Computed values

compound & symmetry & theory & result \\
\hline
K(O2)4 & P1 & r²SCAN+rVV10 & nearest neighbours (O–O) 1.21 Å; nearest neighbours (K–O) 2.73 Å \\
Y4GeSe3 & I4/mmm & DFT-r2SCAN & permittivity at 633 nm (ε1) 4.3; permittivity at 633 nm (ε2) 5.3 \\
Ag13Al3 & Amm2 & DFT-r2SCAN & resistivity times mean free path along worst axis 14.2 ×10⁻¹⁶ Ω m² \\
Ni8PtSi4B2 & I-42m & DFT-r2SCAN & resistivity times mean free path along worst axis 48.2 ×10⁻¹⁶ Ω m² \\
SrNiSb & P-6m2 & r²SCAN+rVV10 & width of hyperbolic range 0.34 eV; mean interband ε2 from 800 to 2500 nm 13 \\
YScCTe & P-6m2 & DFT-r2SCAN & mean Bader charge (Y) 1.79 e; mean Bader charge (Sc) 1.71 e; mean Bader charge (C) -2.25 e; mean Bader charge (Te) -1.26 e \\
C3H6KNO5 & P2_1/c & r²SCAN+rVV10 & field gradient Vzz (K) 1.21 ×10²¹ V/m²; field gradient's asymmetry (K) 0.66; quadrupole coupling size (K) 1.77 MHz; highest NQR line (K) 0.945 MHz; field gradient Vzz (N) -11.3 ×10²¹ V/m²; field gradient's asymmetry (N) 0.93 \\
TlYMgBr6 & P-31c & r²SCAN with spin–orbit coupling & valence spin splitting 0.00 meV; valence spin splitting coefficient α 0.00 eV Å; conduction spin splitting 0.00 meV; conduction spin splitting coefficient α 0.00 eV Å \\